amorphous Ga-Zn oxide (Ga:Zn = 5:1), O atom (bonded to 2 Ga at 1.80 to 1.82 Å), defect-free, quenched sample 8 | LAK on r²SCAN geometries (remark: such values missed their lab check; a learned potential made the glass) | ¹⁷O quadrupolar coupling constant C_Q: 5.00 MHz
oxygen vacancy near the interface between amorphous Al$_2$O$_3$ and ZnO(11-20), 2.4 Å into the ZnO from interface 2, at a site bonded to 4 Zn, Fermi level at the VBM of ZnO, against O2 molecules | HISS (remark: one site in one model; not converged with the cell's size; not checked against measurements) | formation energy of the +2 charge state: -0.80 eV | formation energy of the +1 charge state: 1.99 eV | formation energy of the 0 charge state: 4.42 eV
diamond-cubic Ge (space group Fd-3m), Bi on Ge's site next to a vacancy of Ge, at the measured lattice, charge 0, spin 1/2, about Cs symmetry, nucleus: Ge with 4 Ge at 2.45 to 2.48 Å, 2.48 Å from the atom with the most spin, mean of 2 alike | PBEsol on HSE06 geometries (remark: probably depends on the cell's size; sensitive to the k-mesh) | spin-up minus spin-down electron count in the atom's Voronoi cell: 0.037 electrons
clean Si(100)-p(2×2) with buckled dimers, one impact of a neutral 50 eV Kr atom, at normal incidence, lateral offsets 1.79 Å from Si at the top and 0.84 Å from Si 1.4 Å down from the top, surface at 0 K, at F$_{max}$ on the projectile | PBEsol on r²SCAN geometries (remark: not checked against measurements; one trajectory, not a mean) | potential energy U, with U = 0 for the slab at rest and the projectile infinitely far away: 11.69 eV
Si (Fd-3m) doped with 1.56 at.% substitutional Mn (7.7×10²⁰ cm⁻³), periodic dopant array, charge state q = 0, cell fixed to the undoped r2SCAN lattice, local symmetry -43m, no SOC | r2SCAN (remark: not checked against measurements) | scattering potential of the dopant for conduction electrons (product of cell volume and r.m.s. matrix element, wave vector change 0.58 Å⁻¹, 0.04 eV from the band edge): 21 eV Å³
glassy GeO$_2$, one NH3 molecule, at one cell's bottleneck, in a ring of 7 Ge and 7 O atoms, centred 1.79 Å from the nearest atom of the undisturbed glass, closest contact H to O 1.69 Å | r²SCAN+rVV10 (remark: not checked against measurements; a learned potential made the glass; a lower path may be missing) | overall permeation barrier along the optimal minimum-energy path (MEP) through the glass, referenced to the isolated gas species: 0.15 eV | bottleneck energy of the easiest diffusion path through the glass, relative to the most stable site: 1.37 eV | change in the permeation barrier due to zero-point motion: 0.17 eV
interstitial F in amorphous In-Ga-Zn oxide (In:Ga:Zn = 2:2:1), charge -1, as a fluoride ion, with F bonded to In at 2.18 Å, In at 2.32 Å | r2SCAN (remark: a learned potential made the glass) | highest harmonic vibrational frequency of the defect atoms (host fixed): 332 cm⁻¹ | Bader charge on that F atom: -0.81 e
gaseous SiH2Br2, name: dibromosilane | G0W0@ωB97X-D3(BJ)//ωB97X-D3(BJ) | ionisation energy of occupied level 1, counted from the highest, degenerate levels grouped: 11.0 eV | ionisation energy of occupied level 2, counted from the highest, degenerate levels grouped: 11.4 eV | ionisation energy of occupied level 3, counted from the highest, degenerate levels grouped: 13.4 eV | ionisation energy of occupied level 4, counted from the highest, degenerate levels grouped: 13.6 eV | ionisation energy of occupied level 5, counted from the highest, degenerate levels grouped: 14.1 eV | ionisation energy of occupied level 6, counted from the highest, degenerate levels grouped: 18.3 eV
amorphous In-Ga-Zn-O (In:Ga:Zn = 2:3:1), O atom (bonded to 2 In and 1 Ga; 3.62 Å from the defect) at interstitial H (charge +1; as a hydroxyl; nearest metals Ga at 2.3 Å, Ga at 2.6 Å, In at 2.6 Å, In at 3.0 Å and Ga at 3.0 Å) | HSE06 on r²SCAN geometries (remark: such values missed their lab check; a learned potential made the glass) | ¹⁷O quadrupolar coupling constant C_Q: 5.18 MHz
α-cristobalite SiO$_2$(101) slab with single (Q3) silanols at a coverage of 4.9 nm⁻², Ta atom (in C8H24N4O3Ta; bonded to 4 N and O, and to O of the surface) of the adsorbed product of the step O-Ta(NMe2)4* + O3 → O-Ta(NMe2)3(NMeCH2-OOOH)* (earlier: Ta(NMe2)5 binds at O-H and loses NMe2 as HNMe2), coverage = 0.61/nm2 | PBEsol ΔSCF on r²SCAN+rVV10 geometries (remark: its lab check passed, but had no case like this; its calibration, in a metal, may not carry over; the product may have lower forms; less sure for a transition metal in a compound) | BE(Ta 4f7/2) relative to E$_{vac}$ of the surface prior to adsorption (single-line experimental calibration): 30.08 eV
aqueous oxidation of the Si-Si bond of SiF3-SiH2BH3⁻ (a cluster model of boron-doped silicon) by peracetic acid, 3 extra explicit H2O, [etchant] = 1 M, multistep oxidation pathway | ωB97M-V/C-PCM//B3LYP-D4 (remark: this method missed its lab check; the change with temperature is unreliable) | log₁₀(k$_{TST}$/s⁻¹) per bond (80 °C, [etchant] = 1 M): -0.8
amorphous indium-zinc oxide (1:3 In:Zn), Zn atom (bonded to 4 O; 2.93 Å from the defect) at an O vacancy holding one H (charge -1; as H on metal; the missing O was bonded to 3 In and 1 Zn; nearest metals In at 1.6 Å, In at 2.0 Å, Zn at 2.3 Å, In at 2.7 Å and In at 3.6 Å) | HSE06 on r²SCAN geometries (remark: such values missed their lab check; a learned potential made the glass; it may ionize in a larger cell; metals trap two of the electrons, and in HSE06 such forms are almost never as stable as charge +1) | nuclear quadrupole coupling constant C_Q of ⁶⁷Zn: -23.7 MHz
antipolar orthorhombic (Pbca) Hf0.75Zr0.25O2 with Gd on 12.5% of the cation sites and compensating vacancies on 3.12% of the O sites, stress-free, one quasi-random Hf21Zr7Gd4O62 cell | r²SCAN+rVV10 | effective number of nearest neighbors of Gd: 6.7 | average bond distance of Gd to its bonded neighbors: 2.315 Å | effective number of nearest neighbors of Hf: 6.6 | average bond distance of Hf to its bonded neighbors: 2.126 Å | effective number of nearest neighbors of Zr: 6.6 | average bond distance of Zr to its bonded neighbors: 2.146 Å
AuAl (space group P2$_1$/m), N at a vacancy of Au near Au on Al's site, replacing one 2e Al atom whose nearest neighbor is Au at 2.59 Å, cell with β = 92° | PBEsol (remark: not checked against measurements; may depend on the cell's size; probably only metastable against splitting into two defects) | formation energy relative to that of interstitial N next to a vacancy of Al, vacancy on the 2e Al site whose nearest neighbor is Au at 2.59 Å, in a hole beside the vacant site: -0.37 eV
WS2, recoiling S atom, 2H polytype, bonded to 3 W, 150-atom cell at 0 K, at r2SCAN+rVV10's lattice, kicked along [-1 0.24 0.76 0.03], 38° from pointing at a bonded neighbour, on a line that passes 0.9 Å from the S atom 3.0 Å ahead, one trajectory after a recoil of 20.6 eV | RPBE on r²SCAN geometries (remark: not checked against measurements) | trajectory's peak potential energy above that of the defect-free crystal: 15.74 eV
antiparallel bilayer of Bi2Te3 sliding from AbCaB CbAcB to AbCaB AcBaC stacking, stacking listed bottom to top, anions in uppercase | optB86b-vdW (remark: not checked against measurements; sensitive to the choice of valence shells) | energy per unit area required to separate the layers: 22.97 meV/Å^2 | barrier height along the sliding path: 36.09 meV per unit cell | sliding energy barrier per unit area: 2.185 meV/Å^2 | interlayer shear strength: 442 MPa
amorphous In-Ga-Zn-O (In:Ga:Zn = 1:3:6), O atom (bonded to 2 In and 2 Zn; 2.88 Å from the defect) at an O vacancy holding two H (charge 0; as two H on metals; the missing O was bonded to 3 In and 1 Zn; nearest metals Zn at 2.3 Å, In at 2.3 Å, In at 2.4 Å, In at 2.5 Å and In at 3.0 Å) | HSE06 on r²SCAN geometries (remark: such values missed their lab check; a learned potential made the glass; the sign means little, as η is near 1) | ¹⁷O quadrupolar coupling constant C_Q: -2.00 MHz
pristine cobalt (0001) substrate, surface Co atom (bonded to 9 Co, and to Cl of the adsorbate; 0.1 Å above the adsorbate-free surface's top heavy atom; one of 3 alike) beside adsorbed atomic Cl, coverage = 1.19/nm2 | RPBE ΔSCF on r²SCAN+rVV10 geometries (remark: about the mean of a spin-split line) | XPS chemical shift of Co 2p3/2 from the substrate component: -0.20 eV
bare MgO(100), band of the skeletal bend at N bonded to two C and Mg (mixed with the Mg-N stretch of N bonded to two C and Mg; rock of CH3 bonded to N; one mode per cell) at the reacting site after the step SiMe3(NMe2) → SiMe3* + NMe2*, 1.4 nm² cell | HSE06-D3(BJ) (remark: not checked against measurements; the product may have lower forms) | I$_{IR}$ per cell (E ⊥ surface): 8.8 km/mol
chlorine interstitial in melt-quenched amorphous InGaZnO$_4$ (270 K/ps), charge -1, as a chloride ion, with Cl bonded to Zn at 2.38 Å, Zn at 2.40 Å, In at 2.75 Å | r2SCAN (remark: a learned potential made the glass) | highest harmonic vibrational frequency of the defect atoms (host fixed): 285 cm⁻¹ | Bader charge on that Cl atom: -0.66 e
amorphous indium-zinc oxide (1:1 In:Zn), O atom (bonded to 2 In and 2 Zn; 3.00 Å from the defect) at an O vacancy with one H 2.3 Å away (charge -1; as H on metal; the missing O was bonded to 1 In and 3 Zn; the metals nearest to the vacant site are In at 1.9 Å, Zn at 2.0 Å, Zn at 2.2 Å, Zn at 2.2 Å and In at 3.0 Å) | HSE06 on r²SCAN geometries (remark: such values missed their lab check; a learned potential made the glass; it may ionize in a larger cell; metals trap two of the electrons, and in HSE06 such forms are almost never as stable as charge +1; the sign means little, as η is near 1) | ¹⁷O quadrupolar coupling constant C_Q: -1.76 MHz
SiH$_2$Cl$_2$* → SiH$_2$Cl* + Cl* on Ni-precovered, Si-terminated NiSi$_2$(111) (15.6 Ni/nm²), 1.15 nm² of surface per periodic cell | r²SCAN+rVV10//rev-vdW-DF2 (remark: the same calculation in rev-vdW-DF2 missed its lab check on clean surfaces' barriers; an adsorbed state may be short-lived; it may split as it lands) | reaction barrier measured from the adsorbed reactant: 0.18 eV
wurtzite gallium nitride, (Fe$_\text{Ga}$ + Li$_\text{i}$) complex, minimum-energy configuration at every charge state | DD-r²SCAN (remark: not checked against measurements) | trace of the relaxation volume tensor for q = +1, E$_F$ at the VBM: 5.9 Å^3 | relaxation volume for q = +1, E$_F$ at the CBM: 12.0 Å^3 | strain derivative of the defect formation energy, dE_f/dε, for biaxial tension in the (001) plane, q = +1, E$_F$ at the VBM: -158 meV/% | lowest slope of formation energy vs. tensile strain among defect orientations, uniaxial stress along [100], charge +1, Fermi level at the valence band maximum: -54 meV/% | maximum strain derivative of the defect formation energy over orientations, uniaxial tension along [100], charge state +1, Fermi level at the VBM: -51 meV/%
amorphous Ga-Zn oxide (Ga:Zn = 1:1), O atom (bonded to 1 Ga and 3 Zn; 3.75 Å from the defect) at interstitial H (charge -1; as a hydroxyl; nearest metals Zn at 2.4 Å, Ga at 2.4 Å, Zn at 2.4 Å, Zn at 2.6 Å and Ga at 3.2 Å) | LAK on r²SCAN geometries (remark: such values missed their lab check; a learned potential made the glass; metals trap two of the electrons; includes a lasting rearrangement of the glass; the sign means little, as η is near 1) | ¹⁷O quadrupolar coupling constant C_Q: 1.62 MHz